We ran HISS+SOC on a (1 1 0) slab of cesium iridium hydride Cs3IrH6 in #225 (9.5 Å film) and found that its calculated direct band gap is 2.521 eV. When a sheet of Sb2S3 in #14 (2 layers) is calculated with HISS, the calculated direct band gap is 3.023 eV. Experiment gives bulk Sb2S3 (Pnma) a smallest direct gap of 1.72 eV (single crystal, direct, optical absorption). When the (010) surface of Ag2ClBr in Fmm2 (11.8 Å film) is calculated with HSE, the calculated direct band gap is 3.141 eV. When a (0 1 0) slab of Ba2SiO4 in #11 (8.5 Å film) is calculated with HSE12s, the calculated direct band gap is 4.842 eV. When the cadmium zinc telluride Cd2ZnTe3 in #5 is calculated with r2SCAN+D4, the calculated direct band gap is 1.340 eV. We ran HSE06+D3 on a sheet of As2O3 in #5 (4 layers) and found that its calculated direct band gap is 5.258 eV. When bulk As2O3 (monoclinic, P21/c) is measured, the band gap is 4.0 eV. We ran HSE on a (0 1 0) slab of In4GaP4As in #44 (4.1 Å film) and found that its calculated direct band gap is 2.061 eV. We ran HSE on a (0 1 0) slab of yttrium indium selenide YInSe3 in #11 (8.3 Å film) and found that its calculated direct band gap is 2.504 eV. When a sheet of lithium zinc chloride LiZnCl3 in #36 (2 layers) is calculated with HSE03, the calculated direct band gap is 5.873 eV. When a sheet of Al3B5N5P3 in #8 (1 layer) is calculated with HSEsol, the calculated direct band gap is 2.933 eV and the harmonic mean of the directional hole effective masses is 0.307 m_0. When the indium gallium aluminum oxide InGa2AlO6 in #15 is calculated with HISS, the calculated direct band gap is 5.025 eV. When the sodium copper carbide NaCuC2 in #123 is calculated with r²SCAN, the calculated direct band gap is 1.137 eV. We ran HSE on the (010) surface of BaBi2O6 in Fddd (8.1 Å film) and found that its calculated direct band gap is 2.926 eV. When bulk BaBi2O6 (P-31m) is measured, the optical gap is 2.6 eV (diffuse reflectance). When a sheet of GeAsSe in #12 (1 layer) is calculated with HISS, the calculated direct band gap is 1.840 eV. We ran HSE on MgCd2Hg2Se5 in I-4m2 and found that its calculated direct band gap is 0.958 eV. When a (001) film of indium iodide InI2 (about 11 Å thick) is calculated with GGA-PBEsol, the calculated direct band gap is 1.739 eV.